Calculated properties

1. Cl2 adsorbed on bare Co(0001), coverage 1.19 per nm², reacted: split into 2 × Cl (on Co), 1 Cl-Cl bond opened: vdW-DF2 (remark: the same calculation in r2SCAN+rVV10 missed its lab check) E_ads for reactive adsorption from the gas phase (negative if exothermic) -4.07 eV
2. a-SiO2 (4.1 OH/nm²), reaction OH* + Si(nBu)(OH)3 → C4H11O3Si* + H2O (Si(nBu)(OH)3 = butyltrihydroxysilane), 1.45 nm² slab cell, gas phase at 10 Pa: transition-state theory on HSE06-D3(BJ)//r2SCAN+rVV10 (remark: r2SCAN+rVV10 missed its lab check on sticking probabilities; one patch of a glass that a learned potential made; the reference surface relaxed to a lower form; the slab has a lower form; with estimated vibrations) base-10 logarithm of the reverse rate coefficient in s⁻¹ at 250 °C 4.5, log10 of the reaction probability at 250 °C -6.8
3. BCl3 on amorphous Si3N4 (4.3 NH2 and 4.3 NH per nm²), associative (non-dissociative) adsorption at 0.86 nm⁻²: r2SCAN+rVV10 (remark: one small patch, and a learned potential made the glass; the surface is metastable, as it has a lower form) shortest interfacial B-N bond, adsorbate B to substrate N 1.55 Å, d_min(H···Cl) for N-H···Cl hydrogen bonds donated by the surface 2.39 Å, largest-magnitude change in B-Cl bond length on adsorption (signed) 0.140 Å
4. ZnTe in F-43m, Hg on Zn's site at the coherent twin boundary on (111), a rotation twin, charge 0: HSE06 on r2SCAN geometries (remark: not checked against measurements) E_seg at the site nearest the fault plane, negative for binding -0.012 eV
5. solid Ti(dme)Cl4, molecular crystal in the I-42d structure, primitive cell of 4 formula units: PBE0-D4//rev-vdW-DF2 (remark: the same calculation in rev-vdW-DF2 missed its lab check on differences between like compounds) static-lattice sublimation energy 108.7 kJ mol⁻¹, enthalpy of sublimation at 298 K, estimated as the static sublimation energy minus 2RT 103.7 kJ mol⁻¹, D4 dispersion correction to the static sublimation energy 82.7 kJ mol⁻¹
6. amorphous InGaO_x (In/Ga = 3/1), O atom (bonded to 2 In and 2 Ga; to 1 In and 2 Ga without the defect; 2.84 Å from the defect) at an O vacancy (charge 0; the missing O was bonded to 3 In and 1 Ga; nearest metals Ga at 1.5 Å, In at 1.8 Å, In at 2.4 Å, In at 3.3 Å and Ga at 3.3 Å): r²SCAN (remark: not checked against measurements; a learned potential made the glass; with the core hole its sign may differ) O 1s XPS binding energy shift (initial-state approximation) referenced to the mean of all O sites in the defect-free film 0.45 eV, initial-state O 1s core-level binding energy shift relative to the same atom in the defect-free structure 0.12 eV
7. adlayer of MoCp on Mo(110), supercell area of 1.75 nm²: rev-vdW-DF2 (remark: at best metastable in rev-vdW-DF2; a forced packing, past saturation) Φ at 4.6 adsorbates per nm² 3.60 eV, average Bader charge per adsorbate at a coverage of 4.6 nm⁻² -0.31 e
8. polar orthorhombic (Pca21) Hf0.5Zr0.5O2 with Ga on 6.25% of the cation sites and F on 3.12% of the anion sites, stress-free, one quasi-random Hf15Zr15Ga2O62F2 cell, lowest unconstrained path found for polarization reversal in 32 formula units: HSE06 on r2SCAN+rVV10 geometries (remark: not checked against measurements) ferroelectric switching barrier 41.7 meV per formula unit